{"formula": "the reaction CH3N(CH)CH3* → N(CH3)2* + CH* on Al/Ni-terminated NiAl(110)", "xc": "harmonic transition-state theory on optB88-vdW//rev-vdW-DF2", "remark": "the same calculation in rev-vdW-DF2 missed its lab check on barriers", "log10 of the forward rate constant in s⁻¹ at 200 °C": 5.0, "log10 of the forward rate constant in s⁻¹ at 300 °C": 6.6, "log10 of the forward rate constant in s⁻¹ at 400 °C": 7.7, "log10 of the reverse rate constant in s⁻¹ at 300 °C, per site at unit coverages": 4.7}
{"formula": "CoCp2 adsorbed on amorphous SiO2 with 4.1 Si-CH3 per nm²", "case": "non-dissociative adsorption, θ = 0.69 nm⁻²", "xc": "HSE06-D3//r2SCAN+rVV10", "remark": "not checked against measurements; one small patch, and a learned potential made the glass", "adsorption energy E_ads (negative = exothermic) [eV]": -0.58}
{"formula": "surface obtained by adsorbing 10.0 HCl per nm² on bare a-HfO2", "case": "removal of one surface atom as H2O(g), 1.20 nm² surface cell", "xc": "HSE06//r2SCAN+rVV10", "remark": "not checked against measurements; a rebuilt layer, which a real surface needn't reach; an upper bound; one patch of a glass that a learned potential made", "E_rem, lowest value among the sites found, any ligands sourced from the surface [eV]": 0.63}
{"formula": "amorphous Al2O3 with 7.2 OH/nm²", "case": "reaction WCl5 → WCl4* + Cl*, 1.11 nm² supercell", "xc": "r2SCAN+rVV10", "remark": "an unconfirmed saddle; one patch of a glass that a learned potential made; other bonds change too; the slab has a lower form", "Bader charge of the reacting Al atom at the transition state [e]": 2.58, "Bader charge of the reacting O atom at the transition state [e]": -1.12, "Bader charge of the reacting W atom at the transition state [e]": 2.40, "Bader charge of the reacting Cl atom at the transition state [e]": -0.82}
{"formula": "WSi2", "sg": "I4/mmm, #139", "case": "C11b structure, (011)[100] shear, all other stress components relaxed", "xc": "r2SCAN", "Cauchy shear stress at 1.4% shear strain [GPa]": 3.07, "Cauchy shear stress at 3.5% shear strain [GPa]": 7.59, "Cauchy shear stress at 7% shear strain [GPa]": 14.8, "Cauchy shear stress at 10.5% shear strain [GPa]": 21.2, "Cauchy shear stress at 14% shear strain [GPa]": 26.3}
{"formula": "wurtzite GaN (0001) slab model (space group P63mc, 6 cation layers, no substrate)", "case": "2×2 periodicity, ion pairs adsorbed at 3 per 35 Å², OH⁻ on the positive side and H⁺ on the negative side", "xc": "LDA on r2SCAN+rVV10 geometries", "remark": "not checked against measurements; sensitive to the arrangement of H", "vacuum level (VL) offset of the +P face with respect to the −P face [eV]": 2.67}
{"formula": "gas-phase dissociative ionization e⁻ + ZnEt2(thf) → ZnEt(thf)⁺ + C2H5 + 2 e⁻", "case": "thf: tetrahydrofuran", "xc": "r2SCAN-D4//ωB97X-D3(BJ)", "remark": "not checked against measurements", "thermochemical onset at 0 K [eV]": 7.57}
{"formula": "a parallel bilayer of CdI2-type ZnCl2 on H-MoTe2 in AbA BcA stacking", "case": "sites lettered from the bottom, anions in capitals, strained to a common lattice", "xc": "r2SCAN+rVV10", "remark": "not checked against measurements", "interlayer separation measured between the facing planes of atoms [angstrom]": 3.426, "electrostatic potential difference (vacuum above minus vacuum below) [mV]": 122.6, "layer-breathing mode (LBM) frequency for rigid layers [cm-1]": 29.9, "electron transfer from the bottom layer to the top layer [×10¹² cm⁻²]": -2.50}
{"formula": "detachment of N(CH3)2 from the Mo adatom of Mo(N(CH3)2)* on Mo(110), with N(CH3)2 remaining on the surface", "xc": "RPBE//rev-vdW-DF2", "activation energy from the adsorbed reactant [eV]": 0.55}
{"formula": "LaRhGe2", "sg": "Cmcm, #63", "case": "r2SCAN-relaxed structure, c < a < b", "xc": "HSE06", "resistivity–mean free path product for transport along a, constant-λ approximation [×10⁻¹⁶ Ω m²]": 12.6, "resistivity–mean free path product for transport along b, constant-λ approximation [×10⁻¹⁶ Ω m²]": 43.1, "ρλ along the c axis at constant λ [×10⁻¹⁶ Ω m²]": 10.2, "ρ·λ (constant-MFP model, with ρ taken as 3/Tr σ) [×10⁻¹⁶ Ω m²]": 14.9}
{"formula": "bare Cu(111) slab", "case": "reaction [C2H5O]* + Hf(OtBu)4 → OtBu* + [C2H5O]Hf(OtBu)3 (Hf(OtBu)4 = tetrakis(tert-butoxo)hafnium) at a full inhibitor layer of ethanol (bound by EtOH → C2H5O* + ½ H2; 4.7 per nm²), less one molecule per cell,, A = 1.48 nm², P = 10 Pa", "xc": "transition-state theory on r2SCAN+rVV10", "remark": "not checked against measurements; with estimated vibrations", "Ea,des of the gaseous product at 250 °C (Arrhenius) [eV]": 1.09, "log10(A_des / s⁻¹) for the gaseous product at 250 °C": 19.0, "250 °C desorption rate constant of the gaseous product, as log10(k/s⁻¹)": 8.5}
{"formula": "4H-SiC", "case": "beryllium incorporated on the carbon sublattice (BeC), quasi-cubic (k) C site, total magnetic moment 0 μB for q = +2 and 1 μB for q = +1, metastable configuration for q = +1", "xc": "DD-r2SCAN", "remark": "it has rearranged away from the named sites; one charge is never the lowest (negative U)", "double donor level (2+/+) above Ev [eV]": 1.52, "double donor level (2+/+) below Ec [eV]": 1.98}